At the HSE06 + spin-orbit coupling level, negative charge carriers (e⁻) in triclinic sodium uranium tungsten oxide (Na₂UW₂O₁₀) (space group P-1) (remark: The electrons are so heavy that they may hop rather than move in bands, which the calculation assumes) shows a S (300 K, doping 1e+18 cm⁻³) of -777 μV K⁻¹, a S (300 K, doping 1e+19 cm⁻³) of -578 μV K⁻¹, a S (300 K, doping 1e+20 cm⁻³) of -379 μV K⁻¹ and a S (300 K, doping 1e+21 cm⁻³) of -175 μV K⁻¹.
At the r²SCAN+rVV10 level, orthorhombic strontium manganese hafnium selenide (Sr₂MnHfSe₅) (space group Cmc2₁) shows a vibrational free energy F_vib at T = 50 K of 23 meV atom⁻¹, a vibrational free energy F_vib at T = 100 K of 18 meV atom⁻¹, a vibrational free energy F_vib at T = 200 K of -7 meV atom⁻¹, a vibrational free energy F_vib at T = 298 K of -43 meV atom⁻¹, a vibrational free energy F_vib at T = 600 K of -197 meV atom⁻¹ and a vibrational free energy F_vib at T = 1000 K of -462 meV atom⁻¹.